DFT results

AuSb5 (space group C2/m); r2SCAN+rVV10; unscreened plasma energy of the conduction electrons 7.65 eV; unscreened plasma energy (minimum over polarisation directions) 6.77 eV; first (lowest) plasmon energy 15.53 eV; plasmonic figure of merit −ε′/ε″ at 633 nm 1.9; total solar absorptance of an opaque surface 13 %; visible light transmittance of a 10 nm film 16 %
ZrMoB3 (space group Cmcm); r2SCAN; unscreened plasma energy of the conduction electrons 4.36 eV; unscreened plasma energy (minimum over polarisation directions) 3.86 eV; first (lowest) plasmon energy 22.55 eV; plasmonic figure of merit −ε′/ε″ at 633 nm 0.05; total solar absorptance of an opaque surface 42 %; visible light transmittance of a 10 nm film 22 %
MoRhP2 (space group P63/mmc); r2SCAN; unscreened plasma energy of the conduction electrons 4.25 eV; unscreened plasma energy (minimum over polarisation directions) 4.09 eV; first (lowest) plasmon energy 21.65 eV; threshold photon energy ħω_ib for interband absorption 0.73 eV; total solar absorptance of an opaque surface 48 %; visible light transmittance of a 10 nm film 19 %
Y2SiP (space group Cmcm); r2SCAN; unscreened plasma energy of the conduction electrons 2.76 eV; unscreened plasma energy (minimum over polarisation directions) 2.17 eV; first (lowest) plasmon energy 16.11 eV; total solar absorptance of an opaque surface 59 %; visible light transmittance of a 10 nm film 40 %; width of the photon-energy range with hyperbolic dispersion 0.00 eV
BaPt (space group P63/mmc); r2SCAN; unscreened plasma energy of the conduction electrons 2.41 eV; unscreened plasma energy (minimum over polarisation directions) 2.23 eV; first (lowest) plasmon energy 7.66 eV; total solar absorptance of an opaque surface 59 %; visible light transmittance of a 10 nm film 54 %; width of the photon-energy range with hyperbolic dispersion 0.18 eV
Pd2Pt3Ag (space group P-3m1); r2SCAN; unscreened plasma energy of the conduction electrons 6.39 eV; unscreened plasma energy (minimum over polarisation directions) 4.39 eV; plasmonic figure of merit −ε′/ε″ at 633 nm 0.99; total solar absorptance of an opaque surface 24 %; visible light transmittance of a 10 nm film 23 %; width of the photon-energy range with hyperbolic dispersion 0.00 eV
VFeIrAl (space group F-43m); r2SCAN; unscreened plasma energy of the conduction electrons 2.65 eV; first (lowest) plasmon energy 20.26 eV; total solar absorptance of an opaque surface 43 %; visible light transmittance of a 10 nm film 18 %; average interband ε₂ between 800 and 2500 nm 38
CaZn7Al5 (space group Imm2); r2SCAN; unscreened plasma energy of the conduction electrons 5.59 eV; unscreened plasma energy (minimum over polarisation directions) 4.60 eV; first (lowest) plasmon energy 13.31 eV; plasmonic figure of merit −ε′/ε″ at 633 nm 0.68; total solar absorptance of an opaque surface 22 %; visible light transmittance of a 10 nm film 10 %
La2RuZn (space group Amm2); r2SCAN; unscreened plasma energy of the conduction electrons 3.31 eV; unscreened plasma energy (minimum over polarisation directions) 2.56 eV; first (lowest) plasmon energy 11.19 eV; plasmonic figure of merit −ε′/ε″ at 633 nm 0.11; total solar absorptance of an opaque surface 40 %; visible light transmittance of a 10 nm film 22 %
Ca7Sb3N2 (space group I4/mmm); r2SCAN+rVV10; unscreened plasma energy of the conduction electrons 2.06 eV; unscreened plasma energy (minimum over polarisation directions) 1.41 eV; first (lowest) plasmon energy 13.10 eV; total solar absorptance of an opaque surface 74 %; visible light transmittance of a 10 nm film 81 %; width of the photon-energy range with hyperbolic dispersion 0.00 eV
Mg3PtCu2 (space group P-3m1); r2SCAN; unscreened plasma energy of the conduction electrons 7.24 eV; unscreened plasma energy (minimum over polarisation directions) 7.14 eV; first (lowest) plasmon energy 14.43 eV; plasmonic figure of merit −ε′/ε″ at 633 nm 1.3; total solar absorptance of an opaque surface 20 %; visible light transmittance of a 10 nm film 30 %
SnVSe2 (space group P-6m2); r2SCAN; unscreened plasma energy of the conduction electrons 3.94 eV; first (lowest) plasmon energy 7.19 eV; total solar absorptance of an opaque surface 48 %; visible light transmittance of a 10 nm film 35 %; average interband ε₂ between 800 and 2500 nm 18
Zr2GeSiSe2 (space group P-4m2); r2SCAN; unscreened plasma energy of the conduction electrons 2.01 eV; unscreened plasma energy (minimum over polarisation directions) 1.08 eV; first (lowest) plasmon energy 19.09 eV; total solar absorptance of an opaque surface 54 %; visible light transmittance of a 10 nm film 30 %; width of the photon-energy range with hyperbolic dispersion 0.19 eV
La4MgIn3 (space group I4/mmm); r2SCAN; unscreened plasma energy of the conduction electrons 2.42 eV; first (lowest) plasmon energy 11.29 eV; plasmonic figure of merit −ε′/ε″ at 633 nm 0.03; total solar absorptance of an opaque surface 41 %; visible light transmittance of a 10 nm film 21 %; width of the photon-energy range with hyperbolic dispersion 0.00 eV
RuRhGaSn (space group F-43m); r2SCAN; unscreened plasma energy of the conduction electrons 4.34 eV; first (lowest) plasmon energy 18.13 eV; total solar absorptance of an opaque surface 46 %; visible light transmittance of a 10 nm film 21 %; average interband ε₂ between 800 and 2500 nm 26
Mg2AgIn (space group P4/mmm); r2SCAN; unscreened plasma energy of the conduction electrons 8.05 eV; unscreened plasma energy (minimum over polarisation directions) 7.96 eV; first (lowest) plasmon energy 10.76 eV; plasmonic figure of merit −ε′/ε″ at 633 nm 1.4; total solar absorptance of an opaque surface 15 %; visible light transmittance of a 10 nm film 20 %
MgZr2Pt9 (space group P4/mmm); r2SCAN; unscreened plasma energy of the conduction electrons 3.75 eV; unscreened plasma energy (minimum over polarisation directions) 3.58 eV; first (lowest) plasmon energy 23.90 eV; total solar absorptance of an opaque surface 43 %; visible light transmittance of a 10 nm film 11 %; width of the photon-energy range with hyperbolic dispersion 0.00 eV
YZn3Si (space group I4mm); r2SCAN; unscreened plasma energy of the conduction electrons 4.20 eV; unscreened plasma energy (minimum over polarisation directions) 2.96 eV; first (lowest) plasmon energy 14.43 eV; total solar absorptance of an opaque surface 44 %; visible light transmittance of a 10 nm film 20 %; width of the photon-energy range with hyperbolic dispersion 0.11 eV
Hf3Zr3Sn2 (space group Pmmm); r2SCAN; unscreened plasma energy of the conduction electrons 3.58 eV; unscreened plasma energy (minimum over polarisation directions) 3.49 eV; first (lowest) plasmon energy 16.88 eV; plasmonic figure of merit −ε′/ε″ at 633 nm 0.37; total solar absorptance of an opaque surface 40 %; visible light transmittance of a 10 nm film 30 %
Ca3Mg2Sn4 (space group C2/m); r2SCAN; unscreened plasma energy of the conduction electrons 2.48 eV; unscreened plasma energy (minimum over polarisation directions) 1.58 eV; first (lowest) plasmon energy 12.31 eV; total solar absorptance of an opaque surface 52 %; visible light transmittance of a 10 nm film 18 %; width of the photon-energy range with hyperbolic dispersion 0.05 eV
MgCu4Sn-type YMgNi4; r2SCAN; unscreened plasma energy of the conduction electrons 3.58 eV; first (lowest) plasmon energy 8.67 eV; plasmonic figure of merit −ε′/ε″ at 633 nm 0.69; total solar absorptance of an opaque surface 37 %; visible light transmittance of a 10 nm film 31 %; average interband ε₂ between 800 and 2500 nm 53
Ni2SnSb (space group P-6m2); r2SCAN; unscreened plasma energy of the conduction electrons 6.35 eV; unscreened plasma energy (minimum over polarisation directions) 4.87 eV; first (lowest) plasmon energy 16.16 eV; plasmonic figure of merit −ε′/ε″ at 633 nm 0.13; total solar absorptance of an opaque surface 39 %; visible light transmittance of a 10 nm film 30 %
SrAg2In2 (space group I4/mmm); r2SCAN; unscreened plasma energy of the conduction electrons 6.22 eV; unscreened plasma energy (minimum over polarisation directions) 5.10 eV; first (lowest) plasmon energy 10.00 eV; plasmonic figure of merit −ε′/ε″ at 633 nm 1.8; total solar absorptance of an opaque surface 26 %; visible light transmittance of a 10 nm film 43 %
Ca2RhGa6 (space group C2/m); r2SCAN; unscreened plasma energy of the conduction electrons 3.74 eV; unscreened plasma energy (minimum over polarisation directions) 3.34 eV; first (lowest) plasmon energy 13.80 eV; plasmonic figure of merit −ε′/ε″ at 633 nm 0.19; total solar absorptance of an opaque surface 38 %; visible light transmittance of a 10 nm film 18 %
SrCoGa (space group P4/nmm); r2SCAN+rVV10; unscreened plasma energy of the conduction electrons 2.67 eV; unscreened plasma energy (minimum over polarisation directions) 2.12 eV; first (lowest) plasmon energy 11.75 eV; plasmonic figure of merit −ε′/ε″ at 633 nm 0.21; total solar absorptance of an opaque surface 48 %; visible light transmittance of a 10 nm film 38 %
Zr2MoPd (space group P4/mmm); r2SCAN; unscreened plasma energy of the conduction electrons 4.34 eV; unscreened plasma energy (minimum over polarisation directions) 4.21 eV; first (lowest) plasmon energy 11.52 eV; total solar absorptance of an opaque surface 39 %; visible light transmittance of a 10 nm film 19 %; width of the photon-energy range with hyperbolic dispersion 0.00 eV
Ra2PtScO6 (space group Fm-3m); r2SCAN; unscreened plasma energy of the conduction electrons 1.48 eV; first (lowest) plasmon energy 0.75 eV; photon-energy span of the clear window above the plasmon 0.11 eV; total solar absorptance of an opaque surface 83 %; visible light transmittance of a 10 nm film 89 %; average interband ε₂ between 800 and 2500 nm 1.9
MoRh (space group P4/mmm); r2SCAN; unscreened plasma energy of the conduction electrons 7.49 eV; unscreened plasma energy (minimum over polarisation directions) 7.11 eV; first (lowest) plasmon energy 10.00 eV; plasmonic figure of merit −ε′/ε″ at 633 nm 0.10; total solar absorptance of an opaque surface 31 %; visible light transmittance of a 10 nm film 9 %
Y2Cu3Sn6 (space group I4mm); r2SCAN; unscreened plasma energy of the conduction electrons 4.29 eV; unscreened plasma energy (minimum over polarisation directions) 3.17 eV; first (lowest) plasmon energy 13.59 eV; plasmonic figure of merit −ε′/ε″ at 633 nm 0.35; total solar absorptance of an opaque surface 35 %; visible light transmittance of a 10 nm film 22 %
Ba3CaAu (space group Pm-3m); r2SCAN; unscreened plasma energy of the conduction electrons 2.40 eV; first (lowest) plasmon energy 3.61 eV; photon-energy span of the clear window above the plasmon 0.00 eV; plasmonic figure of merit −ε′/ε″ at 633 nm 1.6; total solar absorptance of an opaque surface 35 %; visible light transmittance of a 10 nm film 63 %
NiPdCuGa (space group I-4m2); r2SCAN; unscreened plasma energy of the conduction electrons 6.63 eV; unscreened plasma energy (minimum over polarisation directions) 5.64 eV; first (lowest) plasmon energy 12.72 eV; plasmonic figure of merit −ε′/ε″ at 633 nm 0.41; total solar absorptance of an opaque surface 36 %; visible light transmittance of a 10 nm film 29 %
La2CuAgAs2O2 (space group P-4m2); r2SCAN; unscreened plasma energy of the conduction electrons 2.98 eV; unscreened plasma energy (minimum over polarisation directions) 1.09 eV; first (lowest) plasmon energy 1.48 eV; photon-energy span of the clear window above the plasmon 0.65 eV; total solar absorptance of an opaque surface 62 %; visible light transmittance of a 10 nm film 63 %